[r²SCAN molecular dynamics] Si(100)-(2×1), with one Cl on each dimer atom, one impact of a neutral 75 eV Ar atom, incident along the normal, aimed at a point 0.1 Å from the highest Si atom, on a line that passes 0.75 Å from Cl 1.9 Å above the top and 0.10 Å from Si at the top, slab at 0 K, depths below the host's highest atom, negative above it (remark: one trajectory, not a mean): depth of the projectile (at 0.7 fs) = -5.51 Å, depth of the projectile (at 4.1 fs) = -4.86 Å, depth of the projectile (at 7.5 fs) = -4.21 Å, depth of the projectile (at 11 fs) = -3.56 Å, depth of the projectile (at 14.8 fs) = -2.92 Å, depth of the projectile (at 15.7 fs) = -2.80 Å
[r²SCAN molecular dynamics] reconstructed a-SiO2 surface with F, one impact of a neutral 25 eV H atom, 0° off-normal, 0 K slab, initial line of flight 0.56 Å from F (z = 1.4 Å) and 0.92 Å from Si (z = 2.3 Å), depth z positive into the slab from the outermost host atom (remark: one trajectory, not a mean; a learned potential made the glass): depth of the projectile (at 68.4 fs) = -1.45 Å
[r²SCAN molecular dynamics] clean (100) surface of TiN, one impact of a neutral 25 eV Kr atom, incidence angle 0°, b = 1.08 Å from the topmost N and b = 1.12 Å from Ti 0.2 Å below the top, T_slab = 0 K, depth below the uppermost host atom, negative above (remark: one trajectory, not a mean): depth of the projectile (at 1.3 fs) = -4.05 Å, depth of the projectile (at 9.8 fs) = -3.40 Å, depth of the projectile (at 18.4 fs) = -2.75 Å, depth of the projectile (at 27.1 fs) = -2.10 Å, depth of the projectile (at 36.4 fs) = -1.46 Å, depth of the projectile (at 43.3 fs) = -1.09 Å
[r²SCAN molecular dynamics] rearranged configuration of F- and NH-bearing amorphous Si3N4, one impact of a neutral 25 eV He atom, perpendicular incidence, target point 0.1 Å from the highest Si, line 0.69 Å from F lying 0.6 Å above the top and 0.10 Å from Si lying 0.8 Å below the top, substrate at 0 K, depth zero at the host's highest atom and negative above it (remark: one trajectory, not a mean; a learned potential made the glass): depth of the projectile (at 11 fs) = -0.61 Å, depth of the projectile (at 13.3 fs) = -0.40 Å, depth of the projectile (at 23.9 fs) = -0.06 Å, depth of the projectile (at 36.4 fs) = -0.57 Å, depth of the projectile (at 44.9 fs) = -1.48 Å, depth of the projectile (at 56.1 fs) = -2.69 Å
[r²SCAN molecular dynamics] GaN(0001), with three Cl for every four top Ga atoms, one impact of a neutral 50 eV Ar atom, incident along the normal, on a line that passes 1.65 Å from Cl 1.8 Å above the top and 1.91 Å from Cl 1.8 Å above the top, slab at 0 K, depths below the host's highest atom, negative above it (remark: one trajectory, not a mean): depth of the projectile (at 0.8 fs) = -5.07 Å, depth of the projectile (at 5 fs) = -4.42 Å, depth of the projectile (at 9.2 fs) = -3.77 Å, depth of the projectile (at 13.5 fs) = -3.13 Å, depth of the projectile (at 18 fs) = -2.48 Å, depth of the projectile (at 22.9 fs) = -1.84 Å
[r²SCAN molecular dynamics] bare (110) face of W, one impact of a neutral 25 eV Kr atom, normal incidence, aimed 0.1 Å from the topmost W atom, impact parameters 0.10 Å to top-layer W and 1.48 Å to W lying 2.1 Å below the top, slab temperature 0 K, depth measured from the topmost host atom (negative above it) (remark: one trajectory, not a mean): depth of the projectile (at 61.9 fs) = -1.96 Å, depth of the projectile (at 79.8 fs) = -2.60 Å, depth of the projectile (at 97.1 fs) = -3.24 Å, depth of the projectile (at 114.2 fs) = -3.89 Å
[r²SCAN molecular dynamics] fluorinated (-111) surface of monoclinic HfO2, carrying 18.3 F per nm², after 4.6 exchanges per nm², each of an O for 2 F, one impact of a neutral 50 eV Ar atom, 0° off-normal, 0 K slab, initial line of flight 0.85 Å from F (z = 2.1 Å) and 1.61 Å from Hf (z = 2.9 Å), depth z positive into the slab from the outermost host atom (remark: one trajectory, not a mean): depth of the projectile (at 25.7 fs) = 1.24 Å, depth of the projectile (at 26.7 fs) = 1.37 Å, depth of the projectile (at 48.5 fs) = 2.92 Å, depth of the projectile (at 89 fs) = 3.28 Å, depth of the projectile (at 202.4 fs) = 1.17 Å, depth of the projectile (at 274.3 fs) = -0.71 Å
[r²SCAN molecular dynamics] Si0.5Ge0.5(100)-(2×1), with one Cl on each dimer atom, one impact of a neutral 25 eV Xe atom, incident along the normal, aimed at a point 0.1 Å from the highest Si atom, on a line that passes 0.64 Å from Cl 1.9 Å above the top and 0.10 Å from Si at the top, slab at 0 K, depths below the host's highest atom, negative above it (remark: one trajectory, not a mean): depth of the projectile (at 63.2 fs) = -2.79 Å, depth of the projectile (at 82.7 fs) = -2.17 Å, depth of the projectile (at 210.9 fs) = -0.19 Å, depth of the projectile (at 336.9 fs) = -1.32 Å, depth of the projectile (at 456.9 fs) = -3.09 Å, depth of the projectile (at 612.9 fs) = -5.63 Å